Calculated properties

Formula & Symmetry & Case & Theory & Remark & Result \\
\hline
Mg2CdO3 & P-3m1 & electrons & r2SCAN with spin–orbit coupling & - & maximum PF/τ at 300 K 2.3 ×10¹⁰ W/(m K² s); maximum PF/τ at 600 K 6.3 ×10¹⁰ W/(m K² s); maximum PF/τ at 900 K 11 ×10¹⁰ W/(m K² s) \\
monoclinic KNaZnP$_2$O$_7$ & P2$_1$/c & - & DFT (r2SCAN) & - & average vibrational frequency of the potassium atoms 97 cm⁻¹; average vibrational frequency of the sodium atoms 210 cm⁻¹; average vibrational frequency of the zinc atoms 190 cm⁻¹; average vibrational frequency of the phosphorus atoms 636 cm⁻¹; average vibrational frequency of the oxygen atoms 509 cm⁻¹ \\
MgTiRhAl & F-43m & electrons & r2SCAN with spin–orbit coupling & The undoped crystal's own electrons and holes change the coefficient by 10 μV/K or more up to 10¹⁸ per cm³ at 600 K and up to 10¹⁹ at 900 K, and the second set's often at heavier doping and lower temperature too. Those values, of which some even have their sign reversed, hang on the gap, and on giving electrons and holes the same relaxation time. HSE06 gives these bands a gap of 1.11 eV & Seebeck coefficient (1e+18 cm⁻³ doping, 300 K) -636 μV/K; Seebeck coefficient (1e+19 cm⁻³ doping, 300 K) -438 μV/K; Seebeck coefficient (1e+20 cm⁻³ doping, 300 K) -246 μV/K; Seebeck coefficient (1e+21 cm⁻³ doping, 300 K) -90 μV/K \\
triclinic AlW$_3$O$_8$ & P$\bar{1}$ & - & r2SCAN+U and PBEsol+U & - & frequency ω of the strongest infrared-active mode 553 cm⁻¹; IR intensity of the most intense mode 1956 km/mol; total integrated IR intensity 14836 km/mol; maximum polar LO phonon wavenumber 837 cm⁻¹ \\
Fe(H2PO2)3 & R-3 & - & r2SCAN+rVV10 & - & total magnetic moment per atom 0.0 Bohr magnetons per atom \\
B$_2$CuO$_{16}$S$_4$ & P$\bar{1}$ & - & r2SCAN and HSE06 & - & static dielectric constant 5 \\
D022 niobium trialuminide & - & n-type conduction & HSE06 with spin–orbit coupling & - & maximum PF/τ at 300 K 1.3 ×10¹⁰ W/(m K² s); maximum PF/τ at 600 K 3.9 ×10¹⁰ W/(m K² s); maximum PF/τ at 900 K 6.8 ×10¹⁰ W/(m K² s) \\
rhombohedral SrZr$_4$(AsO$_4$)$_6$ & R$\bar{3}$ & p-type transport & r2SCAN with spin–orbit coupling & The holes are so heavy that they may hop rather than move in bands, which the calculation assumes & Seebeck coefficient (1e+18 cm⁻³ doping, 600 K) 820 μV/K; Seebeck coefficient (1e+19 cm⁻³ doping, 600 K) 622 μV/K; Seebeck coefficient (1e+20 cm⁻³ doping, 600 K) 423 μV/K; Seebeck coefficient (1e+21 cm⁻³ doping, 600 K) 223 μV/K \\
Ti3Se2 & I4/mmm & - & DFT (r2SCAN) & - & resistivity ρ$_a$ at T = 300 K 24 μΩ·cm; ρ$_c$(300 K) 750 μΩ·cm \\
tetragonal Na$_5$Er$_4$Si$_4$O$_{16}$F & I$\bar{4}$ & - & DFT (r2SCAN) & - & enthalpy of formation -3.2 eV atom⁻¹ \\
orthorhombic ScSbTe$_3$ & Pnma & - & r2SCAN with spin–orbit coupling & The undoped crystal's own electrons and holes change the coefficient by 10 μV/K or more up to 10¹⁸ per cm³ at 600 K and up to 10¹⁹ at 900 K, and the second set's often at heavier doping and lower temperature too. Those values hang on the gap, and on giving electrons and holes the same relaxation time. r2SCAN usually makes a gap too narrow. HSE06 gives these bands a gap of 0.95 eV & intrinsic a-axis conductivity normalised by the relaxation time τ at 600 K 0.0030 ×10¹⁸ per Ω m s; intrinsic a-axis conductivity normalised by the relaxation time τ at 900 K 0.043 ×10¹⁸ per Ω m s; σ$_{bb}$/τ at zero doping and T = 600 K 0.014 ×10¹⁸ per Ω m s; σ$_{bb}$/τ at zero doping and T = 900 K 0.24 ×10¹⁸ per Ω m s; intrinsic electrical conductivity in the c direction divided by the relaxation time at 600 K 0.0032 ×10¹⁸ per Ω m s; intrinsic electrical conductivity in the c direction divided by the relaxation time at 900 K 0.044 ×10¹⁸ per Ω m s \\
hexagonal scandium selenite & P6$_3$/m & n-type conduction & r2SCAN with spin–orbit coupling & - & Seebeck coefficient (1e+18 cm⁻³ doping, 300 K) -537 μV/K; Seebeck coefficient (1e+19 cm⁻³ doping, 300 K) -341 μV/K; Seebeck coefficient (1e+20 cm⁻³ doping, 300 K) -159 μV/K; Seebeck coefficient (1e+21 cm⁻³ doping, 300 K) -40 μV/K \\